Simulation summary

## trigonal YScGaN3 in P3m1
PBEsol results
B0: 195 GPa

## trigonal Hg6S5Te in P3m1
PBE results
remark: doubtful
formation energy per atom: -0.17 eV atom⁻¹

## trigonal NiAgAl3 in P3m1, +3.6% biaxial strain in (0001), no Poisson relaxation
r2SCAN+rVV10 results
DOS within ~0.4 eV of EF: 0.211 states/eV per atom
strain energy Es: 34.32 meV per atom
half-trace of the in-plane stress tensor (compression negative): 9.114 GPa

## orthorhombic GeO2 in C2221, biaxially strained by -2% in the (001) plane
HSE06@PBE results
theoretical lowest direct band-gap energy E_dir: 5.445 eV
measured: unstrained GeO2 (rutile, P42/mnm): optical gap 5.35 eV (direct-allowed transition)